With PET-OMat-S (machine-learned potential), we obtain for RuRhCo (I4mm) a bulk modulus of 216 GPa.